Relaxed structures from a DFT study of Sn on Si's site next to Zn on Si's site in Si (Fd-3m)

They can include metastable forms and reference structures, such as a clean host or a free molecule. Learned potentials proposed many of the starting structures, and made any amorphous part.

A periodic cell (Si254SnZn, net moment 2 μB), relaxed in r2SCAN:
256
Lattice="-10.8885 10.8885 10.8885 10.8885 -10.8885 10.8885 10.8885 10.8885 -10.8885" pbc="T T T"
Si 8.17 10.881 -8.168
Sn 12.216 9.493 -6.857
Si 6.813 9.517 -6.802
Si 9.492 12.279 -6.809
Si 9.485 6.77 -6.741
Si 5.44 5.44 -5.441
Si 10.864 5.418 -5.416
Si 8.136 8.143 -5.412
Si 13.688 8.05 -5.356
Si 5.447 10.885 -5.446
Si 10.773 10.964 -5.357
Si 9.523 4.06 -4.058
Si 6.779 6.802 -4.056
Si 4.083 9.527 -4.082
Si 6.801 12.249 -4.082
Si 12.239 6.761 -4.048
Si 9.482 9.518 -4.048
Si 10.887 2.705 -2.705
Si 8.161 5.44 -2.715
Si 13.611 5.418 -2.695
Si 5.425 8.165 -2.704
Si 10.887 8.165 -2.715
Si 8.14 10.89 -2.694
Si 5.439 13.613 -2.72
Si 6.803 4.081 -1.356
Si 4.07 6.806 -1.35
Si 9.524 6.802 -1.358
Si 14.972 6.801 -1.356
Si 1.359 9.529 -1.36
Si 12.247 9.525 -1.355
Si 4.079 12.25 -1.36
Si 9.523 12.25 -1.356
Si 12.247 4.064 -1.343
Si 6.785 9.526 -1.343
Si 10.889 -0.008 0.006
Si 8.17 2.722 0.001
Si 13.612 2.71 0.011
Si 2.727 2.753 -0.03
Si -0.001 5.446 -0.001
Si 5.444 5.448 0.001
Si 10.889 5.442 0.003
Si 2.713 8.168 0.007
Si 8.164 8.167 0.003
Si 5.432 10.89 0.011
Si 2.717 13.613 0
Si 0.01 16.331 -0.008
Si 1.364 1.402 1.314
Si 1.418 17.691 1.292
Si 9.527 -1.365 1.364
Si 6.811 1.363 1.358
Si 12.249 1.353 1.368
Si 17.691 1.361 1.36
Si -1.361 4.083 1.36
Si 4.085 4.089 1.359
Si 9.529 4.083 1.363
Si 14.97 4.082 1.361
Si 1.357 6.805 1.364
Si 6.805 6.807 1.363
Si 12.249 6.805 1.361
Si -1.358 9.53 1.364
Si 4.075 9.528 1.368
Si 9.526 9.527 1.361
Si 6.804 12.248 1.362
Si 1.357 12.253 1.362
Si -1.361 14.99 1.373
Si 4.083 14.97 1.359
Si 2.809 0.086 2.601
Zn -0.206 18.841 2.569
Si 5.445 -2.719 2.72
Si 10.889 -2.722 2.723
Si 16.336 -2.724 2.723
Si 8.167 0 2.722
Si 13.612 -0.004 2.724
Si 0.003 2.723 2.721
Si 5.461 2.739 2.718
Si 10.888 2.72 2.723
Si 16.33 2.722 2.724
Si -2.722 5.445 2.722
Si 2.722 5.445 2.722
Si 8.171 5.45 2.721
Si 13.609 5.444 2.723
Si 0 8.167 2.723
Si 5.442 8.167 2.723
Si 10.887 8.166 2.722
Si -2.722 10.892 2.721
Si 2.717 10.891 2.724
Si 8.166 10.888 2.723
Si -0.003 13.615 2.723
Si 5.445 13.609 2.724
Si 2.715 16.337 2.718
Si -2.74 16.316 2.759
Si 9.527 -4.081 4.081
Si 14.974 -4.084 4.084
Si 6.808 -1.363 4.082
Si 12.25 -1.362 4.082
Si 4.103 1.381 4.074
Si 9.526 1.361 4.084
Si 14.973 1.357 4.084
Si 1.359 4.086 4.082
Si 6.815 4.093 4.083
Si 12.249 4.081 4.083
Si -1.359 6.805 4.081
Si 4.082 6.805 4.084
Si 9.529 6.807 4.083
Si -4.081 9.529 4.08
Si 1.36 9.529 4.083
Si 6.803 9.527 4.083
Si 12.246 9.525 4.081
Si -1.362 12.253 4.083
Si 4.079 12.252 4.083
Si 1.35 14.982 4.085
Si 4.113 17.659 4.079
Si 10.89 -5.438 5.437
Si 8.167 -2.722 5.446
Si 13.612 -2.719 5.441
Si 5.439 -0.007 5.438
Si 10.887 -0.003 5.441
Si -2.746 2.745 5.447
Si 2.715 2.717 5.438
Si 8.163 2.721 5.443
Si 13.61 2.72 5.442
Si -0.001 5.445 5.446
Si 5.442 5.442 5.443
Si 10.887 5.442 5.443
Si -2.716 8.169 5.437
Si 2.719 8.165 5.441
Si 8.164 8.165 5.443
Si 0.002 10.891 5.44
Si 5.441 10.889 5.442
Si -2.727 13.607 5.447
Si 2.717 13.615 5.442
Si 14.967 -6.805 6.804
Si 6.808 -4.085 6.807
Si 12.248 -4.075 6.798
Si 4.099 -1.367 6.825
Si 9.526 -1.359 6.807
Si 1.354 1.377 6.825
Si 6.8 1.358 6.803
Si 12.249 1.356 6.8
Si -1.363 4.087 6.807
Si 4.08 4.078 6.803
Si 9.525 4.082 6.804
Si 14.97 4.083 6.801
Si -4.074 6.806 6.793
Si 1.362 6.805 6.806
Si 6.804 6.803 6.804
Si 12.248 6.804 6.801
Si -1.353 9.527 6.798
Si 4.078 9.528 6.8
Si 9.526 9.526 6.801
Si -4.083 12.246 6.803
Si 6.805 12.248 6.802
Si 1.36 12.251 6.806
Si 4.083 14.968 6.807
Si -5.429 8.169 8.147
Si 8.17 -5.445 8.168
Si 13.609 -5.432 8.156
Si 5.459 -2.726 8.184
Si 10.888 -2.72 8.166
Si 2.715 -0.006 8.167
Si 8.164 0.002 8.167
Si 13.609 0 8.165
Si -0.005 2.737 8.183
Si 5.443 2.722 8.166
Si 10.885 2.714 8.157
Si -2.723 5.448 8.167
Si 2.723 5.443 8.167
Si 8.167 5.445 8.167
Si 13.609 5.444 8.163
Si 0.001 8.167 8.165
Si 5.436 8.163 8.157
Si 10.889 8.167 8.162
Si -2.71 10.888 8.155
Si 2.721 10.887 8.165
Si 8.167 10.887 8.163
Si -5.443 13.613 8.161
Si 5.446 13.606 8.168
Si 6.806 -6.806 9.527
Si 12.247 -6.786 9.507
Si 9.528 -4.081 9.528
Si 6.814 -1.359 9.538
Si 4.081 1.36 9.525
Si 9.524 1.365 9.529
Si -4.084 4.084 9.527
Si 1.362 4.092 9.537
Si 6.807 4.085 9.529
Si 12.248 4.073 9.513
Si -6.783 6.806 9.499
Si -1.36 6.807 9.528
Si 4.086 6.803 9.529
Si 9.531 6.808 9.526
Si -4.064 9.526 9.507
Si 1.362 9.526 9.528
Si 6.795 9.526 9.514
Si -1.361 12.238 9.537
Si 4.083 12.246 9.528
Si -6.802 12.253 9.519
Si 8.169 -8.17 10.888
Si 5.447 -5.447 10.893
Si 2.724 -2.723 10.892
Si 8.172 -2.722 10.894
Si -0.001 0.002 10.891
Si 5.445 0.002 10.889
Si 10.887 0.003 10.888
Si -2.724 2.725 10.893
Si 2.723 2.724 10.888
Si 8.172 2.732 10.895
Si -5.447 5.447 10.887
Si 5.453 5.45 10.894
Si 0 5.45 10.894
Si -8.138 8.171 10.85
Si -2.721 8.166 10.887
Si 2.724 8.165 10.887
Si 8.164 8.174 10.882
Si -5.413 10.894 10.857
Si 5.446 10.883 10.889
Si 4.084 -1.36 12.249
Si 1.362 1.363 12.249
Si 6.806 1.365 12.249
Si 4.086 4.084 12.249
Si -4.083 6.806 12.248
Si -6.763 9.531 12.201
Si 9.521 9.583 12.183
Si 6.807 -4.082 12.251
Si -1.36 4.085 12.25
Si 1.363 6.808 12.252
Si 6.821 6.805 12.262
Si 4.085 9.524 12.251
Si 5.445 -2.721 13.61
Si 2.716 -0.006 13.609
Si 0.001 2.723 13.61
Si 5.429 2.707 13.611
Si -2.722 5.445 13.61
Si 2.724 5.445 13.609
Si 6.791 -6.792 14.969
Si 4.078 -4.078 14.969
Si -1.356 1.357 14.969
Si 4.073 1.352 14.97
Si -4.07 4.069 14.969
Si 1.362 4.086 14.968
Si 6.781 4.06 14.973
Si 5.436 -5.435 16.331
Si 2.719 -2.721 16.331
Si 0.001 -0.002 16.331
Si 5.444 -0.001 16.328
Si -2.713 2.714 16.332
Si 2.721 2.723 16.328
Si -5.421 5.421 16.335
Si 4.086 -1.361 17.686
Si 1.361 1.364 17.686
Si -1.361 4.092 17.682
Si 2.727 0.005 19.043
Si 0.002 2.737 19.037
Si 1.368 -1.355 20.398
Si -1.361 1.381 20.389
Si 0.006 0.025 21.742

A periodic cell (Si254SnZn, net moment 2 μB), relaxed in HSE06:
256
Lattice="-10.8781 10.8781 10.8781 10.8781 -10.8781 10.8781 10.8781 10.8781 -10.8781" pbc="T T T"
Si 8.14 10.884 -8.14
Si 6.785 9.513 -6.786
Sn 12.215 9.506 -6.822
Si 9.431 6.79 -6.719
Si 10.858 5.436 -5.431
Si 13.684 8.039 -5.352
Si 8.103 8.152 -5.387
Si 10.754 10.959 -5.344
Si 9.515 4.07 -4.068
Si 14.958 4.076 -4.078
Si 4.072 9.518 -4.074
Si 6.791 12.24 -4.074
Si 6.758 6.795 -4.042
Si 12.227 6.759 -4.046
Si 9.466 9.515 -4.033
Si 10.878 2.712 -2.712
Si 8.153 5.438 -2.715
Si 13.598 5.415 -2.695
Si 5.411 8.159 -2.694
Si 10.875 8.16 -2.713
Si 8.127 10.883 -2.685
Si 5.434 13.6 -2.717
Si 9.52 1.355 -1.356
Si 6.797 4.078 -1.356
Si 17.678 4.076 -1.358
Si 9.515 6.797 -1.357
Si 14.959 6.795 -1.355
Si 1.355 9.52 -1.357
Si 12.236 9.515 -1.354
Si 4.076 12.237 -1.358
Si 12.236 4.062 -1.344
Si 4.061 6.799 -1.344
Si 6.776 9.517 -1.338
Si 10.879 -0.004 0.002
Si 2.725 2.747 -0.027
Si 8.163 2.721 0
Si 13.598 2.708 0.01
Si 19.04 2.713 0.004
Si -0.001 5.44 0
Si 5.438 5.443 0.002
Si 10.879 5.438 0.002
Si 2.708 8.161 0.01
Si 8.156 8.159 0.003
Si -0.002 10.882 0.001
Si 5.426 10.879 0.014
Si 2.719 13.598 -0.002
Si 0.029 16.306 -0.017
Si 20.332 -1.284 1.297
Si 1.364 1.398 1.322
Si 1.439 17.67 1.273
Si 9.518 -1.362 1.361
Si 6.806 1.362 1.357
Si 12.236 1.353 1.366
Si 17.664 1.365 1.36
Si -1.36 4.078 1.361
Si 4.081 4.083 1.359
Si 9.52 4.081 1.361
Si 14.953 4.081 1.36
Si 1.355 6.798 1.365
Si 6.798 6.8 1.363
Si 12.238 6.799 1.36
Si -1.357 9.522 1.364
Si 4.07 9.519 1.369
Si 9.519 9.516 1.361
Si 1.357 12.243 1.361
Si 6.801 12.233 1.362
Si 4.09 14.949 1.357
Si -1.351 14.982 1.369
Si 2.814 0.081 2.596
Zn -0.164 18.791 2.556
Si 5.444 -2.718 2.718
Si 10.877 -2.721 2.72
Si 16.313 -2.721 2.722
Si 8.161 0.001 2.719
Si 13.596 -0.004 2.721
Si 0.001 2.72 2.722
Si 5.457 2.736 2.716
Si 10.877 2.719 2.721
Si 16.308 2.724 2.724
Si -2.72 5.44 2.719
Si 2.72 5.439 2.72
Si 8.164 5.445 2.719
Si 13.595 5.44 2.721
Si 0.001 8.16 2.721
Si 5.436 8.159 2.721
Si 10.878 8.158 2.72
Si -2.719 10.882 2.718
Si 2.715 10.883 2.723
Si 8.16 10.874 2.721
Si -0.001 13.605 2.719
Si 5.446 13.59 2.72
Si -2.738 16.306 2.749
Si 2.727 16.314 2.7
Si 9.518 -4.079 4.08
Si 14.954 -4.082 4.081
Si 6.804 -1.363 4.078
Si 12.236 -1.362 4.078
Si -1.399 1.398 4.084
Si 4.102 1.377 4.072
Si 9.518 1.36 4.08
Si 14.952 1.359 4.08
Si 1.359 4.081 4.079
Si 6.809 4.089 4.08
Si 12.235 4.079 4.079
Si -1.356 6.798 4.075
Si 4.079 6.798 4.081
Si 9.52 6.801 4.08
Si -4.077 9.52 4.076
Si 1.36 9.521 4.08
Si 6.796 9.519 4.08
Si 12.236 9.516 4.079
Si -1.36 12.243 4.078
Si 4.076 12.243 4.08
Si 1.351 14.977 4.071
Si 4.112 17.637 4.069
Si 10.879 -5.438 5.437
Si 16.31 -5.442 5.443
Si 8.161 -2.72 5.443
Si 13.596 -2.718 5.437
Si 5.438 -0.008 5.434
Si 10.876 -0.005 5.435
Si 16.308 0.003 5.445
Si -2.748 2.747 5.445
Si 2.712 2.711 5.433
Si 8.157 2.719 5.439
Si 13.594 2.719 5.438
Si 0 5.439 5.44
Si 5.437 5.436 5.439
Si 10.876 5.438 5.439
Si -2.71 8.161 5.428
Si 2.717 8.158 5.438
Si 8.155 8.158 5.439
Si 0.003 10.883 5.435
Si 5.436 10.88 5.438
Si 10.879 10.874 5.438
Si -2.722 13.598 5.439
Si 2.713 13.609 5.433
Si 14.951 -6.8 6.798
Si 6.803 -4.083 6.801
Si 12.235 -4.073 6.794
Si 4.099 -1.367 6.82
Si 9.517 -1.358 6.802
Si 1.351 1.377 6.822
Si 6.795 1.357 6.797
Si 12.236 1.352 6.791
Si -1.361 4.083 6.802
Si 4.076 4.072 6.796
Si 9.517 4.078 6.799
Si 14.956 4.079 6.794
Si -4.064 6.799 6.781
Si 1.361 6.798 6.799
Si 6.798 6.795 6.799
Si 12.239 6.797 6.796
Si -6.795 9.518 6.793
Si -1.351 9.519 6.79
Si 4.075 9.52 6.795
Si 9.518 9.515 6.796
Si -4.078 12.236 6.796
Si 1.36 12.243 6.796
Si 6.799 12.235 6.799
Si 10.877 2.707 8.145
Si -5.414 8.159 8.132
Si -2.706 10.879 8.146
Si 8.162 -5.442 8.162
Si 13.595 -5.429 8.15
Si 5.457 -2.724 8.177
Si 10.877 -2.718 8.16
Si 2.713 -0.008 8.158
Si 8.158 0.003 8.161
Si 13.593 0 8.16
Si -0.005 2.735 8.178
Si 5.438 2.718 8.159
Si -2.719 5.443 8.159
Si 2.719 5.436 8.158
Si 8.161 5.44 8.161
Si 13.601 5.436 8.153
Si 0.001 8.159 8.157
Si 5.431 8.154 8.151
Si 10.879 8.157 8.155
Si 2.718 10.88 8.156
Si 8.16 10.872 8.159
Si -5.437 13.6 8.154
Si 5.44 13.593 8.161
Si 12.235 -6.783 9.502
Si 9.519 -4.078 9.521
Si 6.809 -1.358 9.53
Si -1.364 1.362 9.527
Si 4.077 1.357 9.515
Si 9.516 1.366 9.521
Si -4.076 4.078 9.517
Si 1.359 4.089 9.529
Si 6.8 4.08 9.52
Si 12.239 4.061 9.497
Si -6.762 6.795 9.479
Si -1.358 6.8 9.518
Si 4.079 6.795 9.518
Si 9.53 6.794 9.521
Si -9.506 9.513 9.505
Si -4.058 9.517 9.496
Si 1.36 9.519 9.517
Si 6.787 9.516 9.508
Si -6.795 12.24 9.511
Si 4.078 12.235 9.519
Si -8.107 8.152 10.823
Si -5.406 10.883 10.848
Si 5.441 -5.442 10.882
Si 2.722 -2.721 10.881
Si 8.165 -2.719 10.886
Si -0.001 0 10.881
Si 5.441 0.003 10.878
Si -2.72 2.721 10.883
Si 2.719 2.719 10.877
Si 8.166 2.734 10.887
Si -5.435 5.438 10.874
Si -0.001 5.445 10.884
Si 5.441 5.44 10.881
Si 8.15 8.148 10.87
Si -2.717 8.159 10.876
Si 2.718 8.157 10.876
Si -10.86 10.884 10.862
Si 5.438 10.872 10.88
Si 6.8 -4.078 12.239
Si 4.081 -1.358 12.238
Si 1.36 1.36 12.238
Si 6.801 1.366 12.237
Si -1.359 4.081 12.24
Si 4.078 4.077 12.237
Si -4.077 6.797 12.236
Si 1.36 6.801 12.24
Si -6.753 9.515 12.187
Si 4.076 9.515 12.239
Si 6.8 6.794 12.251
Si 5.44 -2.718 13.597
Si 2.714 -0.005 13.597
Si 0 2.719 13.598
Si 5.425 2.707 13.597
Si -2.718 5.438 13.599
Si 2.719 5.438 13.596
Si 6.782 -6.783 14.955
Si 4.074 -4.073 14.955
Si -1.355 1.353 14.956
Si 4.07 1.351 14.957
Si -4.064 4.062 14.957
Si 1.359 4.079 14.956
Si 6.776 4.06 14.96
Si 5.43 -5.429 16.315
Si 2.717 -2.718 16.316
Si 5.44 0 16.313
Si -2.71 2.708 16.318
Si 2.717 2.719 16.314
Si -5.415 5.415 16.319
Si 1.36 1.359 17.672
Si -1.36 4.08 17.673
Si 2.724 0.003 19.028
Si 0.003 2.724 19.029
Si -1.36 1.365 20.385

A periodic cell (Si254SnZn), relaxed in HSE06:
256
Lattice="-10.8781 10.8781 10.8781 10.8781 -10.8781 10.8781 10.8781 10.8781 -10.8781" pbc="T T T"
Si 9.518 9.52 -9.518
Si 10.886 8.167 -8.159
Si 9.53 6.812 -6.799
Si 6.8 14.953 -6.797
Si 8.146 8.16 -5.454
Si 5.442 5.447 -5.438
Si 8.158 13.594 -5.442
Si 5.442 16.284 -5.409
Si 4.089 4.084 -4.074
Si 9.523 4.081 -4.077
Si 14.957 4.078 -4.08
Si 6.798 6.803 -4.078
Si 12.236 6.796 -4.083
Si 9.498 9.518 -4.102
Si 6.784 12.237 -4.091
Si 4.079 14.934 -4.059
Si 10.847 8.155 -2.753
Si 5.442 2.719 -2.711
Si 16.319 2.728 -2.715
Si 8.154 5.437 -2.721
Si 13.595 5.438 -2.72
Si 5.436 8.159 -2.719
Si 2.717 10.875 -2.718
Si 8.136 10.874 -2.743
Si 5.437 13.582 -2.707
Si 2.723 16.293 -2.697
Si 4.078 1.361 -1.356
Si 14.959 1.362 -1.361
Si 6.798 4.08 -1.354
Si 12.236 4.075 -1.361
Si 4.078 6.798 -1.36
Si 9.515 6.794 -1.364
Si 6.795 9.518 -1.361
Si 12.201 9.502 -1.404
Si 4.076 12.228 -1.351
Si 9.481 12.244 -1.394
Si 6.793 14.958 -1.359
Si 9.53 1.359 -1.346
Si 14.919 6.815 -1.343
Si 1.36 14.945 -1.346
Si 10.825 10.862 -0.066
Si 10.886 -0.001 0.01
Si 16.318 0.003 -0.001
Si 2.715 2.721 0
Si 8.146 2.704 0.002
Si 13.599 2.721 0
Si 5.436 5.439 0.002
Si 10.848 5.405 -0.003
Si 2.716 8.157 -0.001
Si 8.155 8.153 -0.005
Si 13.483 8.156 -0.002
Si 5.437 10.873 0.004
Si 2.72 13.589 0.01
Si 8.15 13.597 -0.004
Si 0.014 16.329 0.002
Si 12.202 6.754 1.344
Si 4.08 -1.362 1.362
Si 9.518 -1.36 1.363
Si 14.958 -1.358 1.359
Si 6.79 1.35 1.363
Si 1.359 1.359 1.36
Si 12.242 1.361 1.363
Si 17.678 1.363 1.357
Si -1.36 4.078 1.36
Si 4.076 4.078 1.36
Si 9.498 4.056 1.36
Si 14.955 4.082 1.362
Si 1.356 6.797 1.357
Si 6.795 6.797 1.36
Si -1.364 9.52 1.362
Si 4.077 9.517 1.359
Si 9.511 9.515 1.358
Si 1.357 12.233 1.363
Si 6.794 12.239 1.361
Si -1.338 14.977 1.36
Si 4.079 14.956 1.363
Si 1.368 17.684 1.363
Si 5.44 -2.721 2.723
Si 10.875 -2.72 2.724
Si 2.72 -0.001 2.72
Si 8.157 -0.003 2.722
Si 13.598 0 2.719
Si 19.035 0.002 2.717
Si -0.001 2.719 2.719
Si 5.429 2.711 2.719
Si 10.877 2.716 2.72
Si 16.317 2.721 2.718
Si -2.72 5.438 2.722
Si 2.717 5.44 2.717
Si 8.136 5.415 2.716
Si 13.595 5.44 2.721
Si 10.825 8.092 2.705
Si -0.003 8.158 2.718
Si 5.437 8.161 2.716
Si -2.722 10.879 2.721
Si 2.718 10.877 2.719
Si 8.152 10.873 2.715
Si 0.002 13.598 2.721
Si 5.438 13.599 2.724
Si -2.697 16.339 2.716
Si 2.722 16.318 2.722
Si 4.081 -4.081 4.083
Si 9.518 -4.083 4.084
Si 14.956 -4.076 4.081
Si 1.364 -1.358 4.081
Si 6.8 -1.363 4.083
Si 12.238 -1.36 4.079
Si 17.668 -1.358 4.07
Si -1.359 1.358 4.077
Si 4.076 1.355 4.082
Si 9.519 1.357 4.079
Si 14.954 1.361 4.075
Si 1.36 4.078 4.077
Si 6.785 4.067 4.079
Si 12.238 4.077 4.079
Si -1.356 6.796 4.081
Si 4.076 6.806 4.07
Si 9.481 6.763 4.087
Si 14.973 6.754 4.116
Si -4.035 9.502 4.116
Si 1.357 9.52 4.075
Si 6.794 9.519 4.081
Si -1.359 12.237 4.079
Si 4.078 12.237 4.079
Si 9.527 12.223 4.065
Si -4.045 14.993 4.086
Si 1.361 14.956 4.079
Si 12.164 9.342 4.153
Si 5.441 -5.436 5.448
Si 2.721 -2.72 5.441
Si 8.154 -2.723 5.448
Si 13.593 -2.72 5.442
Si -0.001 0 5.437
Si 5.439 -0.003 5.441
Si 10.878 -0.001 5.439
Si 16.307 -0.001 5.431
Si 2.718 2.72 5.437
Si 8.158 2.716 5.436
Si 13.596 2.716 5.44
Si 0.003 5.439 5.437
Si 10.874 5.43 5.443
Si 5.437 5.45 5.424
Si 2.72 8.167 5.431
Si 8.15 8.154 5.44
Si 0.002 10.878 5.44
Si 5.438 10.882 5.442
Si 10.877 10.865 5.44
Si -2.711 13.6 5.443
Si 2.72 13.597 5.439
Si 0.002 16.317 5.436
Si 13.612 8.092 5.493
Si -2.687 8.155 5.47
Si -5.373 10.862 5.492
Si 9.517 -6.799 6.799
Si 6.786 -4.068 6.818
Si 12.233 -4.083 6.799
Si 4.077 -1.358 6.802
Si 9.519 -1.36 6.798
Si 14.954 -1.36 6.799
Si 1.36 1.359 6.798
Si 6.8 1.361 6.795
Si 12.238 1.357 6.798
Si -1.363 4.081 6.793
Si 4.079 4.099 6.776
Si 9.516 4.073 6.801
Si -4.075 6.794 6.802
Si 1.36 6.812 6.787
Si 6.793 6.799 6.801
Si 12.23 6.763 6.836
Si -6.797 9.515 6.806
Si -1.338 9.518 6.819
Si 4.079 9.52 6.799
Si 9.513 9.507 6.804
Si -4.045 12.244 6.836
Si 1.361 12.237 6.798
Si 6.801 12.242 6.799
Si -0.004 2.722 8.15
Si 5.442 2.749 8.125
Si 2.723 5.461 8.135
Si 8.153 -5.434 8.164
Si 13.594 -5.439 8.16
Si 5.422 -2.704 8.189
Si 10.869 -2.723 8.163
Si 2.717 0.001 8.16
Si 8.159 0.002 8.158
Si 10.881 2.716 8.159
Si -2.718 5.437 8.163
Si 8.16 5.442 8.157
Si -5.435 8.153 8.162
Si 0.014 8.16 8.171
Si 5.437 8.161 8.159
Si 10.877 8.154 8.167
Si -8.154 10.873 8.165
Si -2.696 10.874 8.181
Si 2.722 10.88 8.16
Si 8.157 10.88 8.16
Si 0.002 13.594 8.159
Si 9.518 -9.515 9.516
Si 6.786 -6.78 9.53
Si 12.233 -6.799 9.516
Si 9.499 -4.068 9.53
Si 12.234 -1.363 9.517
Si 6.782 -1.323 9.535
Si 4.095 1.395 9.474
Si 9.522 1.361 9.517
Si 1.352 4.115 9.484
Si 6.803 4.081 9.514
Si -6.799 6.797 9.522
Si -1.362 6.803 9.519
Si 4.079 6.801 9.518
Si 9.516 6.799 9.524
Si -9.521 9.519 9.523
Si -4.079 9.518 9.522
Si 1.368 9.52 9.527
Si 6.798 9.518 9.519
Si 2.734 2.771 10.812
Si 10.875 -10.875 10.879
Si 8.154 -8.15 10.876
Si 5.422 -5.409 10.895
Si 10.869 -5.436 10.876
Si 8.128 -2.703 10.895
Si 10.876 -0.003 10.878
Si 5.441 0.114 10.876
Si 8.191 2.749 10.875
Si -5.441 5.439 10.881
Si -0.001 5.447 10.874
Si 5.444 5.442 10.873
Si -8.155 8.161 10.88
Si -2.72 8.159 10.881
Si 2.723 8.159 10.882
Si 8.158 8.161 10.88
Si -5.443 10.873 10.88
Zn 4.323 -1.604 11.993
Si 1.287 1.431 12.062
Si 6.843 1.395 12.222
Si -1.365 4.083 12.228
Si 4.081 4.085 12.236
Si -4.08 6.798 12.239
Si 1.357 6.802 12.239
Si 6.799 6.801 12.238
Si 6.781 -4.062 12.276
Sn 2.711 0.006 13.607
Si -0.001 2.719 13.586
Si 5.505 2.772 13.583
Si -2.721 5.439 13.601
Si 2.724 5.445 13.593
Si 5.435 8.159 13.594
Si 5.44 -2.721 13.713
Si 1.374 4.069 14.943
Si 4.255 1.432 15.03
Si -4.077 4.079 14.962
Si -2.71 2.715 16.313
Si 2.731 2.719 16.318
Si 0.004 5.428 16.313
Si 1.373 1.345 17.668
Si 0.004 2.715 19.027
